Computed values

When the reactant complex of the gas-phase oxidative addition Ru(CH2CHCHCH2)(CO)2 + SiH2Cl2 → RuH(CH2CHCHCH2)(SiHCl2)(CO)2 (singlet) is calculated with PBE0-D3(BJ)//ωB97X-D3(BJ) (remark: not checked against measurements), the ΔH(298 K) relative to separated reactants is -53.9 kJ mol⁻¹.
When one CH4 molecule in hydrogenated amorphous silicon, with 10% H (modelled as H12Si108) is calculated with transition-state theory on PBE0-D3(BJ) on r²SCAN+rVV10 geometries (remark: not checked against measurements; a learned potential made the glass; uncertain by an order of magnitude or more; a real film may be far more permeable; in some cells a lower path may be missing, or what the saddle joins is unconfirmed, or the barrier is only a lower bound for its path, or one of the path's saddles is unconfirmed, so the barrier may be too low), the decadic logarithm of the gas permeability coefficient in mol/(m s Pa), low-concentration limit, 25 °C, median of 5 model cells is -93.6, the decadic logarithm of the gas permeability coefficient in mol/(m s Pa), low-concentration limit, 200 °C, median of 5 model cells is -64.7 and the decadic logarithm of the gas permeability coefficient in mol/(m s Pa), low-concentration limit, 400 °C, median of 5 model cells is -49.9.
We ran HSE06 on r²SCAN+rVV10 geometries on an isolated slab with 2 metal-atom layers built from bulk ferroelectric Pca21 ZrO2 in the (001) orientation (P ∥ c, 2 H2O(ads) per face and 1 H⁺ transferred (+ face → − face) per 27 Å² cell) (remark: not checked against measurements; rough, as the bare film leaves this phase) and found that its cumulative H2O adsorption energy per cell on the initially bare film (negative if energetically favoured) is -4.203 eV.
We ran ωB97X-D3(BJ) on the reactant complex of the gas-phase oxygen transfer Ir(EtCp) + N2O → IrO(EtCp) + N2 (spin multiplicity 3) and found that its entropy change from the isolated reactants at 298 K and 1 bar is -147.9 J/(mol K), its Ir–N bond length for the shorter additional bond between the two reactants is 1.84 angstrom, its Ir–N Mayer bond order (shorter extra bond linking the reactants) is 1.31, its d(Ir–N) of the longer extra bond linking the two reactants is 3.03 angstrom, its MBO(Ir–N) for the longer additional inter-reactant bond is 0.13 and its Hirshfeld partial charge summed over the first reactant's atoms is 0.22 e.
When a Ga atom (bonded to 4 O at 1.81 to 1.97 Å) (the higher in coupling of 2 such) in a-InGaZnO4 model prepared by cooling at 3 K/ps (defect-free quenched configuration #2) is calculated with r2SCAN meta-GGA (remark: such values missed their lab check; a learned potential made the glass), the C_Q (e²qQ/h) of ⁷¹Ga is 26.0 MHz and the asymmetry ηQ of the quadrupole coupling tensor is 0.75.
When an isolated pair of neutral Ge and Pd atoms (lowest electronic state found, the interaction energy over the bare nuclei's repulsion) is calculated with scalar-relativistic r²SCAN (remark: not checked against measurements), the screening function φ(0.7 Å) is 0.0222, the screening function φ(0.8 Å) is 0.0155, the screening function φ(0.9 Å) is 0.0110, the screening function φ(1 Å) is 0.00766, the screening function φ(1.1 Å) is 0.00521 and the screening function φ(1.2 Å) is 0.00345.
We ran r²SCAN+rVV10 on the band of the bend of SiH bonded to three Si (4 modes per cell) at the reacting site before the step H* + H* → H2(g) (at two bonded surface atoms (Si-H and Si-H)) on H-covered Si(110) surface (cell area 1.3 nm²) and found that its lower end of the band's harmonic frequency range is 610 cm-1 and its highest harmonic frequency in the band is 645 cm-1.
When the reaction [C4H10N]* + Hf(NMe2)4 → NMe2* + [C4H10N]Hf(NMe2)3 (Hf(NMe2)4 = tetrakis(dimethylamido)hafnium) at a full inhibitor layer of butylamine (bound by BuNH2 → C4H10N* + ½ H2; 6.1 per nm²) on clean Cu(111) surface (1.48 nm² surface unit cell, gas-phase pressure of 10 Pa) is calculated with transition-state theory on rev-vdW-DF2//r²SCAN+rVV10 (remark: not checked against measurements; a surface atom is drawn up, over an unknown barrier; an inhibitor lifts off the surface, over an unknown barrier; from a constrained structure, not a true saddle; includes a rearrangement of the surface; the top may be a constrained point on the way into the layer; with estimated vibrations), the Arrhenius activation energy Ea with the adsorbed state as initial state, T = 250 °C is 2.97 eV, the log10(k/s⁻¹) from the adsorbed state at 250 °C is -18.7 and the log10 of the reactive sticking coefficient at 250 °C is -35.0.
When a single gas-phase pair of neutral H and Re atoms (lowest state found, E(AB) − E(A) − E(B)) is calculated with scalar-relativistic r²SCAN (remark: not checked against measurements; lacks spin-orbit coupling, which matters here), the V(r = 1 Å) is 7.300 eV, the V(r = 1.1 Å) is 3.210 eV, the V(r = 1.2 Å) is 0.653 eV, the V(r = 1.3 Å) is -0.903 eV and the V(r = 1.4 Å) is -1.793 eV.
When an O atom (bonded to 1 In and 2 Ga; 2.35 Å from the defect) at an O vacancy (charge +2; the missing O was bonded to 3 Ga; nearest metals Ga at 1.7 Å, Ga at 2.1 Å, Ga at 2.2 Å, Ga at 2.4 Å and Ga at 3.2 Å) in amorphous In-Ga oxide (In:Ga = 1:5) is calculated with LAK on r²SCAN geometries (remark: such values missed their lab check; a learned potential made the glass), the electric quadrupole coupling constant C_Q of the O-17 nucleus is 3.67 MHz.
We ran HSE06 ΔSCF on r²SCAN+rVV10 geometries on a surface O atom (bonded to H and Al, and to Si of the adsorbate; donating 2 H bonds to O; 0.3 Å above the adsorbate-free surface's top heavy atom) beside intact adsorbed SiH2Cl2 on (0001)-oriented α-Al2O3 with its surface hydroxylated to 15.3 bridging OH per nm² (adsorption density 0.73 nm⁻²) (remark: its lab check passed, but had no case like this; a bond of the surface opens) and found that its O 1s XPS binding energy referred to the vacuum level of the surface before adsorption and calibrated to a single measured peak is 536.99 eV and its binding energy offset of the oxygen 1s photoemission peak from the substrate's own peak is 2.83 eV.
We ran rev-vdW-DF2 on the reaction AlCpI2* → AlCpI* + I* on Al-terminated θ-CuAl2(001) (remark: this method puts whole depositions too far uphill; an adsorbate has partly split) and found that its ΔE of reaction with adsorbates at infinite separation is 0.13 eV.
We ran r²SCAN+rVV10 on the reaction O-H* + TiCl4 → O-TiCl3* + HCl at a full inhibitor layer of acetic acid (bound by AcOH + OH* → C2H3O2* + H2O; 3.4 per nm²), less one molecule per cell, on a-SiO2 slab with 4.1 surface OH per nm² (1.45 nm² supercell) (remark: not checked against measurements; one patch of a glass that a learned potential made; the slab has a lower form) and found that its transition-state level, with the zero of energy at the separated reactants is 0.10 eV, its activation barrier relative to the adsorbed state is 0.96 eV, its ΔE_rxn (separated reactants → adsorbed products) is -0.50 eV and its reaction energy from the separated reactants to the separated products is -0.09 eV.
When Ru(EtCp)2 adsorbed on a free monolayer of h-BN (molecular adsorbate, areal density 0.74 nm⁻²) is calculated with r²SCAN+rVV10, the distortion energy of the surface on adsorption is 0.00 eV, the energy cost of distorting the adsorbate from its free geometry to its adsorbed geometry is 0.00 eV, the adsorbate-surface interaction energy E_int at the adsorbed geometry is -0.68 eV and the nonlocal vdW term of the adsorption energy is -0.48 eV.
When a free-standing (111) film of 4 cation layers cut from rhombohedral (R3) HfO2 (indexed on a 5.1 × 5.1 × 5.1 Å cell, bare, faces named by its polarization as cut) is calculated with r²SCAN+rVV10 (remark: this method missed its lab check; the film left that phase as it relaxed, and what it became depends on the search), the cation interlayer relaxation Δd_1,2 vs. bulk (counted from the P+ surface) is -1.4 %, the cation interlayer relaxation Δd_2,3 vs. bulk (counted from the P+ surface) is -1.0 % and the cation interlayer relaxation Δd_3,4 vs. bulk (counted from the P+ surface) is -1.5 %.
We ran RPBE on r²SCAN geometries on a Ni substitutional on Si (NiSi) in TiSi2 [#70] (remark: not checked against measurements) and found that its dissolution energy of Ni with elemental bulk Ni and Si as reference states is 1.00 eV.
We ran rev-vdW-DF2 on r²SCAN+rVV10 geometries on the reaction Si-O + H2O → Si-OH + H-O of one molecule with one Si-O bond in Si40O70 model of amorphous SiOₓ with x = 1.75 (one representative site, d(Si–O) = 1.62 Å, ∠Si–O–Si = 127°, attacked Si bound to 4 O, leaving O to 2 Si) (remark: the same calculation in r2SCAN+rVV10 missed its lab check on reaction energies; the glass is a bond-switching model) and found that its ΔE_rxn (vs. free molecule + empty glass, negative = favourable) is 0.64 eV.
When the reaction Ru(acac)2(CO)2* → Ru(CH3C(O)CHC(CH2)O)(acac)(CO)2* + H* on Ru(0001) precovered with 7.5 H per nm² (1.59 nm² cell, acac: acetylacetonate) is calculated with rev-vdW-DF2 (remark: this method missed its lab check on clean surfaces' barriers), the forward barrier Ea,fwd, referenced to the adsorbed reactant is 0.15 eV and the ΔΔE_TS (covered − clean, each vs. gas phase) is 0.41 eV.
We ran DLPNO-CCSD(T)/CBS//B3LYP-D4 plus ωB97M-V/SMD solvation on HF-mediated Si–Sn bond scission in the SiGeSn model cluster SiF3-SnH3 in water (associative pathway, 3 additional explicit waters, etchant concentration 1 mol/L) (remark: this method missed its lab check; no saddle was found, so a constrained structure stands in for it) and found that its Gibbs energy at 25 °C of the third activated complex (formation of the Si–O bond and transfer of hydrogen) taking the separated reactants as zero is 49.7 kJ mol⁻¹.
We ran PBEsol ΔSCF on r²SCAN+rVV10 geometries on an F atom (bonded to Mo; F-Mo 1.85 Å) of intact adsorbed MoF6 on pristine NiAl (110) facet (adsorption density 1.08 nm⁻²) (remark: not checked against measurements; partly dissociated, with a bond stretched by over 18%) and found that its chemical shift of the fluorine 1s binding energy relative to fluorine bonded to molybdenum in MoF6 vapour, corrected by adding the work function of the adsorbate-free surface is -4.30 eV.
We ran HSE06 hybrid DFT on a Sb substitutional on In (SbIn) in ordered In0.125Al0.875N [#8] (alloy with ordered site occupancies) (remark: a charge may not be stable) and found that its q_min (lowest stable charge state) is -1 e.
When Al on Sn's site in free-standing monolayer 1T-SnSe2 is calculated with HSE06 hybrid DFT (remark: such sites, shapes and spins missed their lab check), the total magnetic moment (spin only) in charge state +2 is 1 μ_B, the shortest Al–Se bond length, charge state +2 is 2.37 angstrom, the Bader charge of the Al atom in charge state +2 is 2.21 e, the total magnetic moment (spin only) in charge state +1 is 0.0 μ_B, the shortest Al–Se bond length, charge state +1 is 2.52 angstrom and the Bader charge of the Al atom in charge state +1 is 2.23 e.
We ran PBE0-D3(BJ)//ωB97X-D3(BJ) on electron-impact cracking of B(NH2)2 gas to B(NH2)⁺ + NH2 + 2e⁻ (remark: not checked against measurements) and found that its thermochemical onset at 0 K is 12.94 eV.
We ran ωB97M-V/SMD//B3LYP-D4 on the second transition state in the aqueous oxidation of the Si-Si bond of SiH-Si across the dimer of a nine-atom cage cut from Si(100) and capped with H (a cluster model of silicon) by HO2⁻ (3 further explicit waters, etchant at 1 mol/L, multistep oxidation; at this point: Si-O forms, Si-Si breaks and O-O breaks) and found that its Si(central)–Si(leaving) Wiberg index is 0.59, its IAO atomic charge at the Si centre is -0.06 e, its IAO atomic charge on the departing Si atom is 0.46 e and its Wiberg bond order (WBO) of the forming silicon–oxygen bond is 0.15.
When tetragonal P42/nmc ZrO2 with Si substituting 6.25% of the cations (-1% biaxial strain relative to the polar phase's (001) plane, lowest-energy orientation for this phase, one Zr30Si2O64 SQS cell) is calculated with r²SCAN+rVV10 (remark: not checked against measurements; the tetragonal cell is distorted, and is tetragonal only on average), the shortest lattice parameter of the pseudocubic cell is 4.998 angstrom, the intermediate pseudocubic lattice constant is 5.083 angstrom and the max(apc, bpc, cpc) is 5.253 angstrom.
We ran PBEsol + dilute-defect thermodynamics on YSi [#63] (0.2 at% Si above stoichiometry) (remark: the same calculation in r2SCAN missed its lab check on diffusion in compounds) and found that its apparent activation energy for diffusion parallel to c by the Si vacancy mechanism at 300 °C, formation and migration energies combined is 4.38 eV, its apparent activation energy for diffusion parallel to c by the Y vacancy mechanism at 300 °C, formation and migration energies combined is 3.16 eV, its effective activation energy for diffusion along c via the Y antisite-vacancy pair at 300 °C (formation + migration) is 11.58 eV and its c-axis effective activation energy for diffusion mediated by Y interstitials at 300 °C, E_f + Em is 8.69 eV.
We ran a collision-limit estimate on PBE0-D3(BJ) with Lindemann falloff on the gas-phase reaction CH3CH2CCH → CH3CHCCH + H (remark: not checked against measurements) and found that its log10(k_max / s⁻¹) at 300 °C in 100 Pa N2, with k_max an upper bound on the rate constant is -14.3.
We ran ωB97X-D3(BJ) on gaseous As2H4 (name: diarsane) and found that its R_As–H is 1.518 angstrom and its interatomic distance d(As-As) is 2.422 angstrom.
We ran ωB97M-V//ωB97X-D3(BJ) on the gas-phase ion-pair formation e⁻ + ZnCpEt → ZnCp⁻ + C2H5⁺ + e⁻ (remark: not checked against measurements) and found that its thermochemical onset at 0 K is 9.01 eV.
When an N atom (in NH2; bonded to 2 H, and to 2 Mo of the surface; one of 2 alike) of the adsorbed product of the step N2H4 → NH2* + NH2* (N2H4 dissociates at its N-N bond) on clean Mo(110) surface (adsorption density 0.89 nm⁻²) is calculated with RPBE ΔSCF on r²SCAN+rVV10 geometries (remark: the product may have lower forms), the N 1s core-level binding energy relative to EF (calibrated against one experimental peak) is 398.08 eV.
We ran r2SCAN meta-GGA on a Ga atom (bonded to 4 O; 2.70 Å from the defect) at interstitial H (charge -1; as a hydroxyl; nearest metals Ga at 2.4 Å, Zn at 2.4 Å, Ga at 2.7 Å, Ga at 2.9 Å and Ga at 2.9 Å) in amorphous GaZnO_x (Ga/Zn = 2/1) (remark: such values missed their lab check; a learned potential made the glass; metals trap two of the electrons, and in HSE06 such forms are almost never as stable as charge +1; includes a lasting rearrangement of the glass) and found that its C_Q (e²qQ/h) of ⁷¹Ga is -21.4 MHz and its asymmetry ηQ of the quadrupole coupling tensor is 0.41.
We ran rev-vdW-DF2 on *AlH3Cl → *AlH3 + *Cl on the Al/Sc-terminated Al3Sc(111) facet and found that its Al-Cl bond length in the transition state (breaking bond) is 2.39 angstrom, its TS imaginary mode frequency with a frozen slab (absolute value) is 79 cm-1, its net Bader charge of the adsorbate at the transition state is -1.04 e and its change in forward activation energy on including zero-point energy is -0.01 eV.